DFT results

## HgZn2SeTe2 in Imm2
GGA-PBEsol results
elastic Debye temperature θ_D: 193.4 K

## monoclinic CdBi2Te2Se2 in C2
GGA-PBEsol results
elastic Debye temperature θ_D: 151.2 K

## tetragonal ZrPt2Zn in P4/mmm
HSE06 results
elastic Debye temperature θ_D: 285.4 K

## cubic Cd3PbS4 in Pm-3m
MACE-MPA-0 (machine-learned potential) results
elastic Debye temperature θ_D: 254.3 K

## CaAlLaGa in F-43m
GGA-PBEsol results
elastic Debye temperature θ_D: 295.8 K

## orthorhombic MgCd2ZnSTe3 in Amm2
GGA-PBEsol results
elastic Debye temperature θ_D: 187.0 K

## NbRhCo2 in P4/mmm
HSE06 results
elastic Debye temperature θ_D: 558.1 K

## tetragonal BaCaMg in I4mm
GGA-PBEsol results
elastic Debye temperature θ_D: 185.3 K

## orthorhombic Ag2CuSnS4 in Fmm2
PET-OMat-S (machine-learned potential) results
elastic Debye temperature θ_D: 222.2 K

## BaTiN2 in P4/nmm
GAM results
elastic Debye temperature θ_D: 385.0 K

## tetragonal PbSr3S4 in P4/mmm
GGA-PBEsol results
elastic Debye temperature θ_D: 292.4 K

## AlN in P42/mnm
GGA-PBEsol results
elastic Debye temperature θ_D: 833.5 K
observed: AlN (P63mc): Debye temperature = 950 K

## monoclinic Sc3Te2S2 in C2/m
r²SCAN results
elastic Debye temperature θ_D: 329.7 K

## tetragonal WNb2Al in P4/mmm
HSE06 results
elastic Debye temperature θ_D: 385.7 K

## orthorhombic CaLiAuAl in Cmc21
GGA-PBEsol results
elastic Debye temperature θ_D: 238.7 K

## monoclinic CsRb3Tl2Ag2Te4 in Pm
PBE0-1/3 results
elastic Debye temperature θ_D: 110.5 K

## BaSrNb2O6 in Fm-3m
MACE-MPA-0 (machine-learned potential) results
elastic Debye temperature θ_D: 479.6 K

## Na2MoO2Te2 in C2/c
r²SCAN results
elastic Debye temperature θ_D: 141.4 K

## rhombohedral Li2NbSbO6 in R-3
GGA-PBEsol results
elastic Debye temperature θ_D: 664.0 K

## tetragonal YGaAl2N4 in P-42m
GGA-PBEsol results
elastic Debye temperature θ_D: 521.9 K

## rhombohedral Ti2CO in R3m
GGA-PBEsol results
elastic Debye temperature θ_D: 830.4 K

## tetragonal Sr2MgZn in P4/mmm
HISS results
elastic Debye temperature θ_D: 208.8 K

## Au2HgSiS2Se2 in C2
GGA-PBEsol results
elastic Debye temperature θ_D: 130.5 K

## ScAl2Si in I-4m2
GGA-PBEsol results
elastic Debye temperature θ_D: 635.9 K